DFT-r2SCAN run on interstitial F near the interface of amorphous HfO2 on amorphous In3GaZn2O8, 0.6 Å into the amorphous HfO2 from interface 2, bonded to 1 Hf at charge +1, bonded to 2 Hf at charge -1 (remark: one site in one model; includes a wider rearrangement of the stack; involves a charge at which the stack's own anions bond to each other; not converged with the cell's size; the same calculation in HSE06 missed its lab check) finished: U_eff (q = 0) = 0.01 eV
harmonic transition-state theory on r2SCAN+rVV10//rev-vdW-DF2 run on step cyclo[C(CH3)(SiCl2)CHCHCHCH]* → (MeCp)* + SiCl2* on scandium/silicon-terminated ScSi(010) (axes c < a < b) (remark: the same calculation in rev-vdW-DF2 missed its lab check on barriers; the path may rise further; the barrier may be far too high, as the path may not begin at the reactant's lowest pose; only an estimate, as no saddle converged; further bonds break past the saddle) finished: log10 of the forward rate constant in s⁻¹ at 200 °C = 9.4, log10 of the forward rate constant in s⁻¹ at 300 °C = 10.0, log10 of the forward rate constant in s⁻¹ at 400 °C = 10.4, log₁₀(k_−1/s⁻¹), reverse step, per site with θ = 1 for each reacting adsorbate, T = 300 °C = -4.0
DFT-HSE06 run on wurtzite GaN (P63mc, hexagonal), iridium at an interstitial site, charge 0, spin 1/2, about Cs symmetry, nucleus: Ga with 2 N at 1.85 to 1.88 Å and 1 Ir at 2.21 Å, 2.21 Å from the atom with the most spin (remark: the isotropic part lacks core polarization) finished: isotropic hyperfine parameter a(⁶⁹Ga) = -42.6 MHz, axial hyperfine coupling constant b of ⁶⁹Ga (with A∥ = a + 2b) = 1.15 MHz
RPBE//r2SCAN+rVV10 run on bulk solid phase of GaF3 (R-3c), etch reaction GaF3(s) + N2H4(g) → GaF3(N2H4)(g) (remark: only r2SCAN+rVV10 has a lab check's verdict) finished: net reaction energy per atom removed = -0.15 eV